NaAgLi2S2 (sodium silver lithium sulfide) (space group P-4m2) was studied in PBEsol (remark: doubtful: it includes the strain energy of another functional's geometry), where its ΔE_mix vs. F-43m NaLiS and F-43m AgLiS equals 5.345 meV per atom.
NaAg3Li4S4 (space group P-43m) was studied in SCAN (remark: doubtful: it includes the strain energy of another functional's geometry), where its ΔE_mix vs. F-43m NaLiS and F-43m AgLiS equals 2.858 meV per atom.